First-principles data

rVV10 run on AlAsIn5P5 (space group P3m1, No. 156) finished: enthalpy of formation = -0.26 eV/atom
GAM run on Rb4HgP2 (space group R-3m) finished: enthalpy of formation = -0.14 eV/atom
LDA run on Sc2InYN4 (space group P2/m) finished: enthalpy of formation = -1.63 eV/atom
BEEF-vdW run on CdPbSe4Sn2 (space group P2/m, No. 10) finished: enthalpy of formation = -0.48 eV/atom
LDA run on Ga3Al3N2Sb4 (space group P3m1) finished: enthalpy of formation = 0.09 eV/atom
vdW-DF3-opt1 run on AlAu2Zn (space group Cm, No. 8) (remark: doubtful: it includes the strain energy of another functional's geometry) finished: enthalpy of formation = -0.29 eV/atom
HSE06 run on AgAuCuTe4V (space group P222, No. 16) finished: enthalpy of formation = -0.29 eV/atom
vdW-DF2 run on PtW (space group Pmma, No. 51) finished: enthalpy of formation = -0.15 eV/atom